First-principles data

PBEsol + harmonic transition-state theory on rescaled r2SCAN geometries and vibrations gives migration of the F interstitial in cubic intermetallic RhAl (space group Pm-3m) (remark: not checked against measurements; most of the impurity would be trapped at vacancies, so a measured diffusivity would be lower) a log10 of the diffusivity in m²/s (100 °C) of -12.3, a log10 of the diffusivity in m²/s (400 °C) of -9.7, a log10 of the diffusivity in m²/s (800 °C) of -8.5, an activation energy of diffusion (Arrhenius slope at 400 °C) of 0.43 eV and a log10 of the diffusion prefactor D0 in m²/s (400 °C) of -6.5.
optB88-vdW//rev-vdW-DF2 predicts that CH2C(O)CHC(C)O on Ru(0001) (remark: the same calculation in rev-vdW-DF2 missed its lab check) has a formation energy (against CH4(g), H2O(g) and H2(g)) of 5.13 eV.